Crystal, Space group, Case, Functional, Remark, Result
AlIrLa, -, "(010)-oriented film, ~8 Å thick, indexed on the ordered crystal's axes, outermost Al replaced by In", PBEsol, -, "near-Fermi-level density of states (DOS, window half-width ≈ 0.2 eV) 0.789 states/eV per atom"
(101) RuV8 surface, "I4/mmm, #139", 11.2 Å thick layer, r2SCAN+SOC, doubtful: it includes the strain energy of another functional's geometry, surface energy σ 2.98 J/m^2
AlCuPt2, "I4/mmm, #139", "Ga_Al, 1 in every 8 substituted", HSE06, -, "near-Fermi-level density of states (DOS, window half-width ≈ 0.4 eV) 0.196 states/eV per atom"
FrO2Y, "P6_3/mmc, #194", -, PET-MAD-S 1.6 (machine-learned potential), without LO-TO splitting, highest-frequency Γ mode without LO–TO splitting 490 cm^-1
Cu3GaZr2, "Fmmm, #69", -, PET-OMat-S (machine-learned potential), -, volume per atom 16.0 Å³ per atom
(110) PdSc surface, "Cmcm, #63", 9.4 Å thick layer, HSEsol, doubtful: it includes the strain energy of another functional's geometry, surface energy σ 1.61 J/m^2
γ-O7Si2Y2, "P2_1/c, #14", "B_Si, 1 in every 8 substituted", r2SCAN, -, energy of substitution 4.49 eV
MgV2O4, I41/amd, "Mn substituting for Mg, 1 in 4", HSE06, not the ground state, "near-Fermi-level density of states (DOS, window half-width ≈ 0.4 eV) 0.000 states/eV per atom; total magnetic moment per cell 21 μ_B; maximum site-projected spin moment 4.273 μ_B"
(11-20) Ga4MgYb surface, "P-6m2, #187", 4.4 Å thick layer, HSE12s, "doubtful: the cells may differ in a second way, such as a distortion that only some of them made, so their differences needn't come from the stated change", WF 3.88 eV
MoNbSe2Te2, "Cm, #8", "2D sheet, 2-layer", r2SCAN+rVV10, doubtful, WF 5.11 eV
(101) ordered NbW0.2Mo0.8 surface, "P4/mmm, #123", 9.4 Å thick layer, r2SCAN, "doubtful: the cells may differ in a second way, such as a distortion that only some of them made, so their differences needn't come from the stated change", WF 3.78 eV
Mo3Ru, "Pm-3n, #223", -, PBEsol, -, "near-Fermi-level density of states (DOS, window half-width ≈ 0.4 eV) 1.073 states/eV per atom"